Simulation summary

MgLa2SiO6 (R-3) by MACE-MPA-0 (machine-learned potential) -> E_f -3.30 eV atom⁻¹